DFT results

Calculations on an O atom (neighbours Ga at 1.85 Å (which has 4 O), Ga at 1.89 Å (3 O), In at 2.21 Å (5 O), In at 2.58 Å (5 O); 3.02 Å from the defect) at interstitial H (charge -1; as H on metal; nearest metals Ga at 1.5 Å, Ga at 3.2 Å and In at 4.0 Å) in low-density amorphous InGaZnO4 (4.75 g/cm³) with HSE06 on r2SCAN geometries (remark: such values missed their lab check; a learned potential made the glass; usually not the lowest form at this charge; the sign means little, as η is near 1) yield a ¹⁷O quadrupole coupling C_Q (eQV_zz/h) of -3.41 MHz and an EFG asymmetry parameter η of 0.94.